{"compound": "*CH3C(O)O → *CH2C(O)O + *H over Mo(110)", "method": "r2SCAN+rVV10//rev-vdW-DF2", "remark": "the same calculation in rev-vdW-DF2 missed its lab check", "ETS − EIS, with the adsorbed reactant as initial state [eV]": 0.67}
{"compound": "*CCHCCHCH(C)O → *CCHCCCH(C)O + *H over Ru(10-15)", "method": "RPBE//rev-vdW-DF2", "ETS − EIS, with the adsorbed reactant as initial state [eV]": 0.91}
{"compound": "the reaction WOF3* → WF3* + O* on Si-terminated tetragonal WSi2(112)", "method": "RPBE//rev-vdW-DF2", "remark": "a much lower path may exist", "ETS − EIS, with the adsorbed reactant as initial state [eV]": 1.46}
{"compound": "N2_ad → 2 N_ad on Ir(111)", "method": "rev-vdW-DF2", "remark": "this method missed its lab check", "ETS − EIS, with the adsorbed reactant as initial state [eV]": 2.45, "transition-state energy referenced to the vapour-phase reactant [eV]": 1.82}
{"compound": "the reaction AlF* → Al* + F* on Al/Rh-terminated RhAl(110)", "method": "r2SCAN+rVV10//rev-vdW-DF2", "remark": "the same calculation in rev-vdW-DF2 missed its lab check", "ETS − EIS, with the adsorbed reactant as initial state [eV]": 1.84, "transition-state energy referenced to the vapour-phase reactant [eV]": -1.58}
{"compound": "H abstraction from adsorbed BHOC(CF3)(CHC(CF3)(O)), giving BOC(CF3)(CHC(CF3)(O))* + H*, on Rh(111)", "method": "rev-vdW-DF2", "remark": "this method missed its lab check", "ETS − EIS, with the adsorbed reactant as initial state [eV]": 0.04}